First-principles data

## ZrTi2V (P4/mmm)
DFT (r2SCAN) results
N_4d(EF) of Zr in states/(eV·Zr atom): 0.97
N_3d(EF) of Ti in states/(eV·Ti atom): 1.08
N_3d(EF) of V in states/(eV·V atom): 0.44

## Ti₃NbSn₂ intermetallic (Cmmm, no. 65)
DFT (r2SCAN) results
N_3d(EF) of Ti in states/(eV·Ti atom): 0.87
N_4d(EF) of Nb in states/(eV·Nb atom): 0.47
N_5s(EF) of Sn in states/(eV·Sn atom): 0.015
N_5p(EF) of Sn in states/(eV·Sn atom): 0.14

## Mg₅PtAu₆ intermetallic (Immm, no. 71)
DFT (r2SCAN) results
N_5d(EF) of Pt in states/(eV·Pt atom): 0.27
N_5d(EF) of Au in states/(eV·Au atom): 0.051

## Ba₄Pt₂Ag₅ intermetallic (P2/m, no. 10)
DFT (r2SCAN) results
N_5d(EF) of Ba in states/(eV·Ba atom): 0.37
N_5d(EF) of Pt in states/(eV·Pt atom): 0.15
N_4d(EF) of Ag in states/(eV·Ag atom): 0.022

## SrAu4ZnAl2 (R-3m)
DFT (r2SCAN) results
N_4d(EF) of Sr in states/(eV·Sr atom): 0.44
N_5d(EF) of Au in states/(eV·Au atom): 0.084
N_3d(EF) of Zn in states/(eV·Zn atom): 0.006
N_3p(EF) of Al in states/(eV·Al atom): 0.42

## Ti₂Mo intermetallic (C2/m, no. 12)
DFT (r2SCAN) results
N_3d(EF) of Ti in states/(eV·Ti atom): 1.23
N_4d(EF) of Mo in states/(eV·Mo atom): 0.71

## Mg₆InSn₂ intermetallic (Immm, no. 71)
DFT (r2SCAN) results
N_5s(EF) of In in states/(eV·In atom): 0.10
N_5p(EF) of In in states/(eV·In atom): 0.40
N_5s(EF) of Sn in states/(eV·Sn atom): 0.063
N_5p(EF) of Sn in states/(eV·Sn atom): 0.39

## Sc₂Mg₂Ag₂AuTl (P4̄m2, no. 115)
DFT (r2SCAN) results
N_3d(EF) of Sc in states/(eV·Sc atom): 1.07
N_4d(EF) of Ag in states/(eV·Ag atom): 0.060
N_5d(EF) of Au in states/(eV·Au atom): 0.078
N_6s(EF) of Tl in states/(eV·Tl atom): 0.016
N_6p(EF) of Tl in states/(eV·Tl atom): 0.38

## FeNiAl₂ intermetallic (P4/mmm, no. 123)
DFT (r2SCAN) results
N_3d(EF) of Fe in states/(eV·Fe atom): 0.58
N_3d(EF) of Ni in states/(eV·Ni atom): 0.45
N_3p(EF) of Al in states/(eV·Al atom): 0.11

## Cu₂CoO₄ (copper cobalt oxide) (Fd3̄m, no. 227)
r2SCAN+U results
N_3d(EF) of Cu in states/(eV·Cu atom): 0.024
N_3d(EF) of Co in states/(eV·Co atom): 0.044
N_2p(EF) of O in states/(eV·O atom): 0.022

## Co₅Ni₂Pt intermetallic (Pmmn, no. 59)
DFT (r2SCAN) results
N_3d(EF) of Co in states/(eV·Co atom): 0.59
N_3d(EF) of Ni in states/(eV·Ni atom): 0.54
N_5d(EF) of Pt in states/(eV·Pt atom): 0.39

## Ca₃In₃SnBi₂ intermetallic (P6̄2m, no. 189)
r2SCAN+rVV10 results
N_6p(EF) of Bi in states/(eV·Bi atom): 0.25

## YMg2P2 (P-3m1)
DFT (r2SCAN) results
N_4d(EF) of Y in states/(eV·Y atom): 0.96
N_3p(EF) of P in states/(eV·P atom): 0.075

## EuYbHg₂Bi₄ intermetallic (I4mm, no. 107)
r2SCAN+rVV10 results
N_6p(EF) of Bi in states/(eV·Bi atom): 0.42

## La₂CuTe₄ (lanthanum copper telluride) (P2₁/m, no. 11)
r2SCAN+rVV10 results
N_5d(EF) of La in states/(eV·La atom): 0.11
N_4f(EF) of La in states/(eV·La atom): 0.039
N_3d(EF) of Cu in states/(eV·Cu atom): 0.044
N_5s(EF) of Te in states/(eV·Te atom): 0.004
N_5p(EF) of Te in states/(eV·Te atom): 0.095

## Ca₂Pt₆Sb (calcium platinum antimonide) (C2/m, no. 12)
DFT (r2SCAN) results
N_3d(EF) of Ca in states/(eV·Ca atom): 0.17
N_5d(EF) of Pt in states/(eV·Pt atom): 0.44
N_5s(EF) of Sb in states/(eV·Sb atom): 0.13
N_5p(EF) of Sb in states/(eV·Sb atom): 0.37

## Sc₂FeRh₅B₂ (scandium iron rhodium boride) (P4/mbm, no. 127)
DFT (r2SCAN) results
N_3d(EF) of Sc in states/(eV·Sc atom): 0.24
N_3d(EF) of Fe in states/(eV·Fe atom): 0.53
N_4d(EF) of Rh in states/(eV·Rh atom): 0.21
N_2p(EF) of B in states/(eV·B atom): 0.14

## CaYCo4P4 (P4/mmm)
DFT (r2SCAN) results
N_3d(EF) of Ca in states/(eV·Ca atom): 0.19
N_4d(EF) of Y in states/(eV·Y atom): 0.38
N_3d(EF) of Co in states/(eV·Co atom): 0.51
N_3p(EF) of P in states/(eV·P atom): 0.17

## YbMgF4 (C2/c)
DFT (r2SCAN) results
N_5d(EF) of Yb in states/(eV·Yb atom): 0.003
N_4f(EF) of Yb in states/(eV·Yb atom): 1.49
N_2p(EF) of F in states/(eV·F atom): 0.002

## Ba₄NdMn₃O₁₂ (barium neodymium manganese oxide) (R3̄m, no. 166)
r2SCAN+U results
N_5d(EF) of Ba in states/(eV·Ba atom): 0.062
N_5d(EF) of Nd in states/(eV·Nd atom): 0.074
N_3d(EF) of Mn in states/(eV·Mn atom): 0.72
N_2p(EF) of O in states/(eV·O atom): 0.75

## kappa-Hf₉Mo₄P
DFT (r2SCAN) results
N_5d(EF) of Hf in states/(eV·Hf atom): 0.54
N_4d(EF) of Mo in states/(eV·Mo atom): 0.54
N_3p(EF) of P in states/(eV·P atom): 0.052

## Mg₁₂In₆Ga intermetallic (R3̄, no. 148)
DFT (r2SCAN) results
N_5s(EF) of In in states/(eV·In atom): 0.12
N_5p(EF) of In in states/(eV·In atom): 0.53
N_4s(EF) of Ga in states/(eV·Ga atom): 0.16
N_4p(EF) of Ga in states/(eV·Ga atom): 0.34

## ZrTaC (C2/m)
DFT (r2SCAN) results
N_4d(EF) of Zr in states/(eV·Zr atom): 0.60
N_5d(EF) of Ta in states/(eV·Ta atom): 0.81
N_2p(EF) of C in states/(eV·C atom): 0.12

## Ti₁₃Nb₃ intermetallic (Amm2, no. 38)
DFT (r2SCAN) results
N_3d(EF) of Ti in states/(eV·Ti atom): 1.04
N_4d(EF) of Nb in states/(eV·Nb atom): 0.86